1. tetragonal SnSiO4 in P-421m, #113, (1 0 0) surface, 4.5 Å thick: HSE06@PBE calculated band gap 4.31 eV